We ran PET-OMat-S (machine-learned potential) on CuNb4Te8 (F-43m, cubic) and found that its lowest zone-center optical phonon frequency (negative if imaginary) is 41.24 cm⁻¹.
We ran SevenNet-l3i5 (machine-learned potential) on CoCu3 (Pmmn) (remark: not the ground state) and found that its lowest zone-center optical phonon frequency (negative if imaginary) is 109.7 cm⁻¹.
When PtS (P42/mmc, tetragonal) (ε_biax = +1.5% in the (001) plane) is calculated with WC, the lowest zone-center optical phonon frequency (negative if imaginary) is 104.9 cm⁻¹.
When ZnSiO3 (Cmcm) is calculated with DFT-PBEsol, the lowest zone-center optical phonon frequency (negative if imaginary) is 83.99 cm⁻¹, the mean clamped-ion dielectric constant is 4.194, the absorption edge at α = 10 μm⁻¹ is 4.631 eV, the R(589 nm) is 12.46 %, the n(589 nm) is 2.091 and the k (589 nm) is 0.000. In experiments on ZnSiO3 (amorphous), the refractive index is 1.65 (at 589 nm).
When Dy3GeSi2Zn3 (P-62m, hexagonal) is calculated with MACE-MPA-0 (machine-learned potential), the lowest zone-center optical phonon frequency (negative if imaginary) is 77.99 cm⁻¹.
We ran DFT-PBEsol on phenacite-type GeO4Zn2 (-3% uniaxial deformation along [0001], cell otherwise fixed) and found that its lowest zone-center optical phonon frequency (negative if imaginary) is 58.13 cm⁻¹.
We ran DFT-PBEsol on Ag2PdF3Br (Amm2) and found that its lowest zone-center optical phonon frequency (negative if imaginary) is -30.29 cm⁻¹.
When BeMg2SeTe4Zn2 (Cm, monoclinic) is calculated with PET-OMat-S+D3(BJ) (machine-learned potential), the lowest zone-center optical phonon frequency (negative if imaginary) is 25.69 cm⁻¹.
We ran rVV10 on ordered GeS0.5Se0.5 (R3m, rhombohedral) and found that its lowest zone-center optical phonon frequency (negative if imaginary) is 50.23 cm⁻¹.
We ran PET-OMat-S (machine-learned potential) on B5InP3Sb3 (P3m1, trigonal) and found that its lowest zone-center optical phonon frequency (negative if imaginary) is 20.82 cm⁻¹.
We ran rVV10 on C4H6N2Se3 (P21/c) and found that its lowest zone-center optical phonon frequency (negative if imaginary) is 13.29 cm⁻¹.
When CuLaSiZn2 (Imm2, orthorhombic) is calculated with PET-OMAD-S (machine-learned potential), the lowest zone-center optical phonon frequency (negative if imaginary) is 80.40 cm⁻¹.